Simulation summary

formula, case, method, remark, result
1L-Ga2Se3 (α-In2Se3 type), "relaxed from a polar start, fourfold metal below and sixfold above", r2SCAN+rVV10, -, in-plane lattice constant 3.776 Å
4-layer stack of BN in Ab Bc Ab Bc stacking, "atomic planes listed from the bottom, A/B/C for anions and a/b/c for cations", optB86b-vdW, not checked against measurements, "unit-cell parameter frozen at the single-layer value 2.510 Å; per-interface interlayer cohesive energy 25.34 meV Å⁻²; Δφ (electrostatic potential in vacuum, above minus below) 139.3 mV; 2D electric polarization along the upward surface normal 1.233 pC/m"
bilayer of α-In2Se3 (fourfold side down) sliding from AbBcA BaAcB to AbBcA CbBaC stacking, "atomic planes listed from the bottom, A/B/C for anions and a/b/c for cations", optB86b-vdW, "not checked against measurements; a layer's own planes slip at some shifts, so it may keep its form only by symmetry", unit-cell parameter frozen at the single-layer value 4.047 Å
5-layer stack of WS2 in AbA BcB CbC AcA CbC stacking, "atomic planes listed from the bottom, A/B/C for anions and a/b/c for cations", r2SCAN+rVV10, -, unit-cell parameter frozen at the single-layer value 3.173 Å